LAK on r2SCAN geometries gives a Zn atom (bonded to 4 O; 2.69 Å from the defect) at an O vacancy (charge 0; the missing O was bonded to 1 Ga and 3 Zn; nearest metals Ga at 1.5 Å, Zn at 1.5 Å, Zn at 2.6 Å, Zn at 2.7 Å and Ga at 3.6 Å) in am-InGaZnO4 (remark: such values missed their lab check; a learned potential made the glass; the sign means little, as η is near 1) a quadrupole coupling C_Q of ⁶⁷Zn of 28.3 MHz.